PBEsol predicts that a (1 0 0)-oriented surface of Fe3Co (space group Pmma, no. 51) (5.9 Å thick film) has a density of states within about 0.2 eV of the Fermi energy of 0.900 states/eV per atom, a spin polarization near the Fermi level of -49.06 % and a highest spin magnetic moment among all atomic sites of 2.722 Bohr magnetons.

r2SCAN predicts that Ga substituting for Si (12-fold site) in TaTi5C4Si2 (space group P3m1) (16.7% Ga) has a cell parameter a of 3.078 angstrom, a lattice constant c of 17.86 angstrom, a mean dopant–neighbour distance over the 12 closest atoms of 2.910 angstrom and a volume change per atom of 0.599 %.